| Compound | Symmetry | Functional | Energy of the lowest direct exciton by G0W0 and the Bethe-Salpeter equation [eV] | Computed binding energy of the exciton that the optical gap counts [eV] |
|---|---|---|---|---|
| monoclinic BrCl3Pb | C2/m | G0W0 with the Bethe-Salpeter equation (from r2SCAN) | 2.85 | 1.56 |
| monoclinic Br5LiPb2 | C2/c | G0W0 with the Bethe-Salpeter equation (from r2SCAN) | 4.36 | 0.31 |